Simulation summary

Ni3AgN [Pm-3m, no. 221]
functional: r2SCAN+SOC
magnetic moment per atom: 0.23 μB/atom